LiAgHgBr4 in I-4; PBEsol; transverse elastic wave velocity in the polycrystal: 0.956 km/s; elastic-constant Debye temperature T_D: 103.6 K
Ga3Pt2FeU3 in P-6, no. 174; PET-OMat-S (machine-learned potential); transverse elastic wave velocity in the polycrystal: 1.975 km/s; elastic-constant Debye temperature T_D: 248.9 K
InAlGa2Cu4Pd4Zr4 in I-42m, no. 121; SevenNet-l3i5 (machine-learned potential); transverse elastic wave velocity in the polycrystal: 1.566 km/s; elastic-constant Debye temperature T_D: 208.3 K
NiCoFe10 in P-1, no. 2; SevenNet-0 (machine-learned potential); transverse elastic wave velocity in the polycrystal: 2.434 km/s; elastic-constant Debye temperature T_D: 359.6 K